Calculated properties

* gaseous MoOBr, name: bromooxomolybdenum: binary-encounter-Bethe (BEB) theory on Hartree-Fock orbitals with an ωB97M-V threshold (remark: not checked against measurements; Hartree-Fock's electronic state may differ from DFT's) total electron-impact ionization cross section at 70 eV 9.54 Å², total electron-impact ionization cross section at 100 eV 9.26 Å², total electron-impact ionization cross section at 200 eV 7.39 Å², total electron-impact ionization cross section at 500 eV 4.37 Å², total electron-impact ionization cross section at 1000 eV 2.66 Å²
* reaction Ir(acac)3(g) + 24 N2O(g) → Ir(s) + 15 CO2(g) + 21/2 H2(g) + 24 N2(g), acac: acetylacetonate: optB88-vdW//rev-vdW-DF2 (remark: this method missed its lab check, putting depositions too far uphill) electronic reaction energy -54.54 eV, reaction free energy with each gas at 1 bar (200 °C) -73.88 eV, reaction free energy with each gas at 1 bar (300 °C) -77.25 eV, reaction free energy with each gas at 1 bar (400 °C) -80.69 eV
* bare Si(001)-2×1, band of the Ge-Si stretch of SiH2 bonded to C and Ge (mixed with the motion of the slab's own bonds; one mode per cell) at the reacting site after the step SiH3CH3(g) → SiH2CH3* + H* (at the two atoms of one dimer (bare Si and bare Ge)), in-plane cell area of 2.4 nm²: DFT-PBEsol (remark: not checked against measurements; the product may have lower forms; rough, from few k-points) infrared intensity (per cell, summed over both in-plane directions) 0.9 km/mol
* the gas-phase dissociative electron attachment e⁻ + SnCl2I → SnCl2⁻ + I: r2SCAN-D4//ωB97X-D3(BJ) (remark: not checked against measurements) thermochemical threshold energy at 0 K -0.71 eV
* initially bare α-quartz SiO2(0001), closed by siloxane bridges, after replacing 2.8 O per nm² by 2 Cl each, 1.44 nm² cell: r2SCAN+rVV10 (remark: a rebuilt layer, which a real surface needn't reach) shift of the vacuum level from the unmodified surface (against the potential deep in the slab) 0.05 eV
* polar orthorhombic (Pca21) ZrO2 with Ge on 6.25% of the cation sites, (001) film at 0% biaxial strain, one quasi-random Zr30Ge2O64 cell: r2SCAN+rVV10 density 5.990 g/cm³, effective polar phonon frequency 291 cm-1
* one Cu atom filling a single Mo vacancy 4.1 Å beneath the Si-terminated (110) facet of Mo3Si: rev-vdW-DF2 height of Cu above the clean surface's top atoms -4.13 Å, displacement of Cu from the lattice site 0.07 Å, distance from Cu to the nearest Mo 2.47 Å, distance from Cu to the nearest Si 2.66 Å, Bader charge of Cu -0.10 e, largest displacement of a host atom 0.06 Å
* a-In-Ga-O (cation ratio In:Ga = 1:5), O atom (bonded to 3 Ga; 2.88 Å from the defect) at an O vacancy (charge 0; the missing O was bonded to 1 In and 2 Ga; nearest metals In at 1.5 Å, Ga at 1.8 Å, Ga at 2.5 Å, Ga at 3.4 Å and Ga at 3.7 Å): DFT-r2SCAN (remark: not checked against measurements; a learned potential made the glass; with the core hole its sign may differ) initial-state O 1s binding-energy shift (relative to its element's mean in the defect-free film) 0.24 eV, initial-state O 1s binding-energy shift (relative to the same atom without the defect) -0.17 eV
* the third transition state in the aqueous cleavage of the Si-O bond of SiF3-OSi(NH2)3 (a cluster model of silicon oxynitride) by F⁻, 3 further explicit waters, etchant at 1 mol/L, associative path; at this point: H transfer: B3LYP-D4/C-PCM Si-O distance (bond to the leaving group) 1.756 Å, magnitude of the imaginary frequency 913 cm-1
* breakdown of Hf(NH2)Cl4 already adsorbed on Hf/N-terminated HfN(100) into HfCl4* and NH2*: r2SCAN+rVV10//rev-vdW-DF2 (remark: the same calculation in rev-vdW-DF2 missed its lab check; the program warned about an electronic state) activation barrier from the adsorbed reactant 1.15 eV
* superlattice of alternating (111) layers of perovskite SrTiO3 and SrHfO3, space group P21/c, 1 then 1 cation planes repeated, stress-free, pseudocubic axes c ≥ b ≥ a: DFT-PBEsol (remark: the same calculation in r2SCAN+rVV10 missed its lab check; omits the quantum motion that keeps real SrTiO3 non-polar) soft-mode frequency along a 131 cm-1, soft-mode frequency along b 172 cm-1, soft-mode frequency along c 172 cm-1, soft-mode share of the ionic permittivity along a 0.30, soft-mode share of the ionic permittivity along b 0.24, soft-mode share of the ionic permittivity along c 0.24
* germanium (100) surface, initially bare with p(2×2) buckled dimers, after adsorption of 4.7 × 10¹⁴ HBr molecules/cm², removal of one surface atom as GeBr4(g), surface area of 1.28 nm² per cell: r2SCAN+rVV10 (remark: not checked against measurements; a rebuilt layer, which a real surface needn't reach; an upper bound) removal energy (at the easiest site found, with any ligands taken from the surface) 4.07 eV
* the aqueous oxidation of the Si-Si bond of SiH2F-SiH3 (a cluster model of silicon) by HO2⁻, 3 further explicit waters, etchant at 1 mol/L, multistep oxidation: PBE0-D3(BJ)/SMD//B3LYP-D4 (remark: this method missed its lab check) Gibbs energy barrier at 25 °C (largest rise from the reactants or any minimum reached first) 23.4 kJ/mol, log10 of the Eyring rate per bond in s⁻¹ (25 °C, 1 mol/L of etchant) 8.7
* Al(N(CH3)2)2(acac)* → Al(N(CH3)2)(acac)* + N(CH3)2* on the Al/Co-terminated CoAl(110) surface, acac: acetylacetonate: harmonic transition-state theory on optB88-vdW//rev-vdW-DF2 (remark: the same calculation in rev-vdW-DF2 missed its lab check on barriers; the program warned about an electronic state) log10 of the forward rate constant in s⁻¹ (200 °C) 3.7, log10 of the forward rate constant in s⁻¹ (300 °C) 5.5, log10 of the forward rate constant in s⁻¹ (400 °C) 6.7, log10 of the backward rate constant in s⁻¹ (300 °C, per site at unit coverages) 1.6, log10 of the reaction probability per collision from the gas (300 °C) 0.0
* tetragonal PbTiO3 (P4mm, No. 99), Bi_Pb defect, using elemental reference phases for the atomic chemical potentials: DFT-HSE06 (remark: not checked against measurements) formation energy with Fermi level in mid gap 0.12 eV, most stable charge with Fermi level in mid gap 1 e, formation energy with Fermi level at valence band top (charge +1) -1.46 eV, formation energy with Fermi level at valence band top (charge 0) 1.30 eV
* pseudomorphic Pd on W(110), 2 monolayers: r2SCAN+rVV10 work function 5.29 eV, shortest distance from the first layer to substrate W 2.66 Å, Bader charge per atom of the first layer -0.27 e, magnitude of the top layer's Hirshfeld spin moment per atom 0.00 μB, top layer's d-band centre relative to the Fermi level -1.63 eV
* gaseous SiHFI, name: fluoroiodosilyl radical: PBE0-D3(BJ)//ωB97X-D3(BJ) (remark: not checked against measurements) vertical ionization energy 8.79 eV, vertical electron affinity 1.43 eV, adiabatic electron affinity 2.26 eV, anion vertical detachment energy 2.84 eV
* interstitial N at the coincidence interface of B20 CoSi(001) with Ru(0001), areal solute density 1/0.96 nm⁻², commensurate 5:15 surface cells, θ = 11.6°, ε(Ru) = 2.5%, -1.4%: DFT-PBEsol (remark: the same calculation in r2SCAN missed its lab check; an idealized interface, with no sites tried inside the Ru; the interface was relaxed in a higher electronic state; the conductor would break within itself first) Rice-Wang change in the work of separation per solute atom (negative if embrittling) (solute on the Ru fracture surface) -1.88 eV
* CH2CH* + O* → CH2C* + OH* on Pt(111): r2SCAN+rVV10//rev-vdW-DF2 (remark: not checked against measurements) reaction energy (each species adsorbed separately) -0.27 eV
* baddeleyite-type HfO2, N_i–N_i center, charge -1, Ci symmetry, atom: the other of the defect's two N, with 1 N and 3 Hf as neighbours: DFT-r2SCAN on-site force constant (stiffest axis, with all other atoms held) 110.0 eV/Å², on-site force constant (middle axis, with all other atoms held) 16.4 eV/Å², on-site force constant (softest axis, with all other atoms held) 7.80 eV/Å²
* otherwise hydrogen-terminated Si(001) 2x1 surface, reaction Ge2H6(g) → GeH3* + GeH3* (dissociative adsorption; GeH3 goes to the Si atom and GeH3 to the C atom) at the two atoms of one dimer (bare Si and bare C), A = 2.36 nm² per surface cell: ωB97M-V//r2SCAN+rVV10 (remark: not checked against measurements) adsorption energy before reaction (negative if bound) -0.43 eV, reaction energy (from the separated reactants to the product, at the best site found) -2.50 eV
* the reaction (CH3)3CNH* + O* → (CH3)3CN* + OH* on Mo(110): r2SCAN+rVV10//rev-vdW-DF2 (remark: the same calculation in rev-vdW-DF2 missed its lab check) activation barrier from the separately adsorbed reactants 0.95 eV
* amorphous oxide with a metal composition of In:Ga:Zn = 2:1:2, In atom (bonded to 5 O; 4.00 Å from the defect) at an O vacancy holding one H (charge -1; as H on metal; the missing O was bonded to 3 In; nearest metals In at 2.1 Å, In at 2.1 Å, In at 2.2 Å, Ga at 3.3 Å and In at 3.3 Å): HSE06 on r2SCAN geometries (remark: such values missed their lab check, which had only other elements; a learned potential made the glass; metals trap two of the electrons, and in HSE06 such forms are almost never as stable as charge +1) quadrupole coupling C_Q of ¹¹⁵In 242 MHz
* amorphous oxide with a metal composition of In:Ga:Zn = 10:1:1, Zn atom (bonded to 5 O at 2.00 to 2.34 Å), sample 3, generated by quenching, no defect introduced: r2SCAN with semicore states (remark: such values missed their lab check; a learned potential made the glass) quadrupole coupling C_Q of ⁶⁷Zn -8.3 MHz
* gaseous NiS⁻, doublet, anion of: nickel monosulfide: ωB97X-D3(BJ) (remark: a ground state's spin is unsure) Ni-S distance 2.047 Å
* cubic In2O3, Ir_In defect, site 8a, first coordination shell 6 × O, average site–O distance 2.18 Å: DD-RSH-CAM distance from the Ir atom to its nearest neighbour, O (charge 0) 2.08 Å, displacement of the Ir atom from the lattice site (charge 0) 0.00 Å
* β-Si3N4(0001) terminated with 6.0 OH nm⁻² and 6.0 NH nm⁻², ordered monolayer of the aminosilane C16H37NSi (O-H* + R-SiMe2(NMe2) → O-SiMe2R* + HNMe2, R = dodecyl), 1-molecule cell, 2 molecules/nm²: optB88-vdW on rev-vdW-DF2 geometries (remark: this kind of calculation missed its lab check; such changes were mostly too negative) change in work function on coating (the step in the vacuum level, with no band bending) -1.13 eV
* N vacancy near the interface of Si3N4 on the polar faces of Al0.25Ga0.75N, 4.0 Å deep in a-Si3N4 on N-face Al0.25Ga0.75N (000-1), interface 2, 3 Si neighbours: DFT-HSE06 (remark: one site in one model) net spin moment (charge state +2) 1 μB, shortest distance across the vacancy, Si-Si (charge state +2) 3.03 Å, largest Hirshfeld spin of one atom, on Si (charge state +2) 0.48 μB
* zincite (ZnO), Cu_Zn–H_i center, charge +1, Cs symmetry, local vibrational mode: the 2nd highest of 4, a bend or wag of H across its bond to O: DFT-r2SCAN isotope shift of the harmonic wavenumber (¹⁸O in place of ¹⁶O at an O 0.97 Å from the defect's H) -3.0 cm-1
* Ru (P63/mmc, No. 194), (11-20)-oriented surface, 16.2 Å thick slab, relaxed (1×1) surface, cleaved between atomic layers 1.35 Å apart: DFT-r2SCAN (remark: r2SCAN probably overstates the clean faces' magnetism) work function 4.31 eV [measured: Ru (hexagonal close packed, P63/mmc): work function = 4.71 eV]
* the gas-phase reaction WEt6 + NH3 → WEt5(NH2) + C2H6: transition-state theory on PBE0-D3(BJ) (remark: not checked against measurements; the barrier from the reactants' complex may be much higher) log10 of the rate per molecule in s⁻¹ under 100 Pa of the co-reactant (200 °C) -5.1, log10 of the rate per molecule in s⁻¹ under 100 Pa of the co-reactant (300 °C) -3.8, log10 of the rate per molecule in s⁻¹ under 100 Pa of the co-reactant (400 °C) -2.8
* hydrogen interstitial in an amorphous SiO2 capacitor stack with Pt(111) electrodes, 1.7 Å from the terminating plane of the electrode at interface 1, density per area 9.9×10¹³ cm⁻²: DFT-PBEsol (remark: one site in one model; only its sign was checked against measurements) shift of the electron barrier (positive if the effective work function rises) -0.03 eV